First-principles data

[r2SCAN meta-GGA] willemite-II trisilicon tetranitride [I-43d, No. 220]: ΔE relative to P63/m = 99.66 meV atom⁻¹